First-principles data

Crystal	Symmetry	System	Functional	Remark	Formation energy [eV]
CaCu2Bi2O4Se2	I4/mmm, tetragonal	neutral Vac_{Bi}, 33 atoms per supercell, pure elements as reference	PET-OMat-S (machine-learned potential)	doubtful: it includes the strain energy of another functional's geometry	6.4